{"compound": "intermetallic NbRuCu2", "space_group": "P4/mmm", "method": "r2SCAN", "bulk resistivity × MFP, basal plane [10⁻¹⁶ Ω m²]": 7.572, "ρ_0λ along c [10⁻¹⁶ Ω m²]": 15.10}
{"compound": "Ba2MgSe3", "space_group": "Immm", "method": "PBEsol", "n at 193 nm": 1.876, "k (193 nm)": 2.001, "directionally averaged long-wavelength refractive index": 2.488}
{"compound": "Pb5Se4Te", "space_group": "R3m", "method": "r2SCAN+SOC", "mean atomic volume [Å³ per atom]": 34}
{"compound": "MgZn5S3Se3", "space_group": "P3m1", "method": "MACE-MPA-0 (machine-learned potential)", "ΔE_f [eV/atom]": -0.9}
{"compound": "Fr2PdH6 (francium palladium hydride)", "space_group": "Fm-3m", "system": "at 3 GPa", "method": "r2SCAN", "remark": "without LO-TO splitting", "maximum zone-center phonon frequency (no LO-TO splitting) [cm-1]": 1995}
{"compound": "Zr2VC3", "space_group": "P-3m1", "system": "on the lattice of Ta2VC3", "method": "r2SCAN", "e-ph resistivity at 300 K (I ∥ ab) [μΩ-cm]": 42.97, "ρ_c (phonon-limited, 300 K) [μΩ-cm]": 25.84, "e-ph coupling constant": 0.578, "electronic MFP λ_e (T = 300 K) [nm]": 4.020}
{"compound": "LiYOSe", "space_group": "R3m", "method": "r2SCAN", "minimum optical phonon frequency ω_min at the Γ point (imaginary modes negative) [cm-1]": 121.4, "direction-averaged optical dielectric constant": 4.893, "directionally averaged long-wavelength refractive index": 2.212, "extraordinary minus ordinary refractive index": -0.153}
{"compound": "In2TaNbO8 (indium tantalum niobium oxide)", "space_group": "P2", "method": "PBEsol", "direction-averaged optical dielectric constant": 5.149, "directionally averaged long-wavelength refractive index": 2.269}
{"compound": "intermetallic Cu2IrAg", "space_group": "P4/mmm", "method": "r2SCAN+SOC", "mean atomic volume [Å³ per atom]": 13}
{"compound": "Sc4SSeTe4", "space_group": "Pm", "method": "r2SCAN+D3(BJ)", "remark": "doubtful", "electron effective mass m* [m_0]": 0.59}
{"compound": "TaNbCSe2", "space_group": "C2/m", "method": "r2SCAN", "electronic DOS in a window of about ±0.2 eV centered on the Fermi energy [states/eV per atom]": 0.179}
{"compound": "intermetallic PtCuAl4", "space_group": "R-3m", "method": "revTPSS", "ΔE_f [eV/atom]": -0.4}